At the RPBE level, C segregated to the coincidence interface between Mo(001) and TiN(001) (one solute atom per 0.79 nm², with TiN strained -0.7% and -0.7% to fit a 8:9 surface-cell match at 45° rotation) (remark: not checked against measurements; an idealized interface, with no sites tried inside the TiN) shows a segregation energy from an interstitial site in bulk Mo (negative if bound) (most stable site) of -2.05 eV.
At the GGA-PBEsol level, H at the Σ3 (112)[1$\bar{1}$0] symmetric tilt grain boundary of bcc Mo (solute coverage of one atom per 0.73 nm²) (remark: the same calculation in r2SCAN missed its lab check) shows a segregation energy from an interstitial site in bulk Mo (negative if bound) (most stable site) of -0.59 eV.
According to r2SCAN meta-GGA, interfacial B in the Mo(110)/N-TaN(0001) coincidence interface (N-terminated TaN, WC structure type) (one solute atom per 1.05 nm², with TaN strained 1.4% and -0.7% to fit a 15:14 surface-cell match at 0.4° rotation) (remark: not checked against measurements; an idealized interface, with no sites tried inside the TaN) has a segregation energy from an interstitial site in bulk Mo (negative if bound) (most stable site) of -1.99 eV.
At the GGA-PBEsol level, N segregated to the coincidence interface between Mo(110) and body-centered cubic Ta(110) (solute coverage 1 atom per 0.63 nm², 9:8 coincidence cell, 19.5° rotation, Ta strained 1.1% and 1.1%) (remark: not checked against measurements; an idealized interface, with no sites tried inside the Ta; an atom of the conductor has entered the other material) shows a segregation energy from an interstitial site in bulk Mo (negative if bound) (most stable site) of -1.89 eV.
According to r2SCAN meta-GGA, C impurity at the coincidence interface of (110)-oriented Mo and (0001)-oriented Ti (interstitial solute at its most stable position, 1.05 nm² of interface per solute, lattices rotated 0.4° and matched at 15:14 surface cells, imposed titanium strains 1.4% and -0.6%) (remark: not checked against measurements; an idealized interface, with no sites tried inside the Ti; the partner has distorted) has a segregation energy from an interstitial site in bulk Mo (negative if bound) of -2.74 eV.
At the RPBE level, H impurity at the coincidence interface of (110)-oriented Mo and (0001)-oriented Ru (solute coverage 1 atom per 1.05 nm², 15:16 coincidence cell, 24.7° rotation, Ru strained 3% and 0.9%) (remark: not checked against measurements; an idealized interface, with no sites tried inside the Ru) shows a segregation energy from an interstitial site in bulk Mo (negative if bound) (most stable site) of -0.47 eV.